{"compound": "Y2MgGe2", "space_group": "P4/mbm", "method": "r2SCAN", "average Bader volume of Y [Å³]": 17.4, "average Bader volume of Mg [Å³]": 13.2, "average Bader volume of Ge [Å³]": 32.0}
{"compound": "AgInS2O8", "space_group": "C2/m", "method": "r2SCAN", "average Bader volume of Ag [Å³]": 20.0, "average Bader volume of In [Å³]": 11.2, "average Bader volume of S [Å³]": 3.6, "average Bader volume of O [Å³]": 15.1}
{"compound": "CoZr2PTe", "space_group": "P63/mmc", "method": "r2SCAN", "average Bader volume of Zr [Å³]": 14.7, "average Bader volume of Co [Å³]": 13.4, "average Bader volume of P [Å³]": 18.3, "average Bader volume of Te [Å³]": 32.4}
{"compound": "Bi3YLa2", "space_group": "P-3m1", "method": "r2SCAN+rVV10", "average Bader volume of La [Å³]": 24.9, "average Bader volume of Y [Å³]": 18.0, "average Bader volume of Bi [Å³]": 46.6}
{"compound": "Ca3H5Br", "space_group": "Cmcm", "method": "r2SCAN", "average Bader volume of Ca [Å³]": 13.3, "average Bader volume of H [Å³]": 10.8, "average Bader volume of Br [Å³]": 33.1}
{"compound": "YAuIn2", "space_group": "P4/mmm", "method": "r2SCAN", "average Bader volume of Y [Å³]": 15.9, "average Bader volume of Au [Å³]": 27.6, "average Bader volume of In [Å³]": 23.7}
{"compound": "NpCsI6", "space_group": "R-3m", "method": "r2SCAN+U", "average Bader volume of Cs [Å³]": 43.1, "average Bader volume of Np [Å³]": 21.1, "average Bader volume of I [Å³]": 53.9}
{"compound": "bcc Tb", "method": "r2SCAN", "average Bader volume of Tb [Å³]": 32.5}
{"compound": "Cr2GaC", "space_group": "R-3m", "method": "r2SCAN", "average Bader volume of Cr [Å³]": 9.8, "average Bader volume of Ga [Å³]": 17.8, "average Bader volume of C [Å³]": 10.1}
{"compound": "Mo15Ti", "space_group": "Cmmm", "method": "r2SCAN", "average Bader volume of Ti [Å³]": 9.8, "average Bader volume of Mo [Å³]": 16.0}
{"compound": "UCr2Na3Se6", "space_group": "C2/m", "method": "r2SCAN", "average Bader volume of Na [Å³]": 9.5, "average Bader volume of Cr [Å³]": 11.6, "average Bader volume of U [Å³]": 20.9, "average Bader volume of Se [Å³]": 33.5}
{"compound": "Cu9Se8", "space_group": "R3m", "method": "r2SCAN", "average Bader volume of Cu [Å³]": 14.0, "average Bader volume of Se [Å³]": 25.8}
{"compound": "Ga9Rh4Y11", "space_group": "Cmmm", "method": "r2SCAN", "average Bader volume of Y [Å³]": 16.5, "average Bader volume of Rh [Å³]": 24.1, "average Bader volume of Ga [Å³]": 27.0}
{"compound": "InPt3Rh", "space_group": "Cmcm", "method": "r2SCAN", "average Bader volume of Rh [Å³]": 15.0, "average Bader volume of Pt [Å³]": 16.9, "average Bader volume of In [Å³]": 12.9}
{"compound": "Fe2Ge", "space_group": "Pnma", "method": "r2SCAN", "average Bader volume of Fe [Å³]": 11.4, "average Bader volume of Ge [Å³]": 15.3}
{"compound": "CrRb2Cl4", "space_group": "I4/mmm", "method": "r2SCAN+U+rVV10", "average Bader volume of Rb [Å³]": 27.9, "average Bader volume of Cr [Å³]": 10.9, "average Bader volume of Cl [Å³]": 31.4}
{"compound": "CaYMgZn", "space_group": "P4mm", "method": "r2SCAN", "average Bader volume of Ca [Å³]": 16.7, "average Bader volume of Y [Å³]": 21.1, "average Bader volume of Mg [Å³]": 33.8, "average Bader volume of Zn [Å³]": 33.6}
{"compound": "Ba12InC18H4", "space_group": "C2/m", "method": "r2SCAN+rVV10", "average Bader volume of Ba [Å³]": 27.6, "average Bader volume of In [Å³]": 66.4, "average Bader volume of C [Å³]": 15.9, "average Bader volume of H [Å³]": 14.8}
{"compound": "In3Ru2Y2", "space_group": "C2/m", "method": "r2SCAN", "average Bader volume of Y [Å³]": 16.4, "average Bader volume of Ru [Å³]": 24.6, "average Bader volume of In [Å³]": 22.9}
{"compound": "NiMoNb6", "space_group": "I4/mmm", "method": "r2SCAN", "average Bader volume of Nb [Å³]": 16.7, "average Bader volume of Mo [Å³]": 18.9, "average Bader volume of Ni [Å³]": 15.7}
{"compound": "Al4Zn3AgBa2", "space_group": "P-4m2", "method": "r2SCAN", "average Bader volume of Ba [Å³]": 26.5, "average Bader volume of Ag [Å³]": 27.3, "average Bader volume of Zn [Å³]": 24.3, "average Bader volume of Al [Å³]": 18.7}
{"compound": "β-GaNaO2", "method": "r2SCAN", "average Bader volume of Na [Å³]": 8.7, "average Bader volume of Ga [Å³]": 9.1, "average Bader volume of O [Å³]": 17.3}
{"compound": "YCa2NaCl8", "space_group": "P2/m", "method": "r2SCAN+rVV10", "average Bader volume of Na [Å³]": 9.2, "average Bader volume of Ca [Å³]": 13.2, "average Bader volume of Y [Å³]": 14.0, "average Bader volume of Cl [Å³]": 34.1}
{"compound": "Rh2TiHf3", "space_group": "P4mm", "method": "r2SCAN", "average Bader volume of Hf [Å³]": 16.6, "average Bader volume of Ti [Å³]": 11.9, "average Bader volume of Rh [Å³]": 21.8}